DFT results

According to DFT-PBEsol, a (11-20)-oriented trigonal BiSnAu surface (P3m1) (t_film = 6.3 Å) has a mean distance to the nearest neighbour of 2.806 Å, a distance between the film's outermost nuclei of 5.127 Å and a shortest distance between two atoms of 2.758 Å.

According to DFT-r2SCAN, the (010) surface of Sr2Pt2InSn3 (Cm) (6.6 Å film) has a mean distance to the nearest neighbour of 2.837 Å, a distance between the film's outermost nuclei of 4.790 Å and a shortest distance between two atoms of 2.639 Å.

According to DFT-PBEsol, a (110)-oriented tetragonal GaPd2Ti2Sb surface (I-42d) (t_film = 6.4 Å) has a mean distance to the nearest neighbour of 2.527 Å, a distance between the film's outermost nuclei of 4.701 Å and a shortest distance between two atoms of 2.473 Å.

According to DFT-r2SCAN, a (101)-oriented tetragonal CoHf4P surface (P4/mcc) (t_film = 6.1 Å) has a mean distance to the nearest neighbour of 2.586 Å, a distance between the film's outermost nuclei of 4.642 Å and a shortest distance between two atoms of 2.512 Å.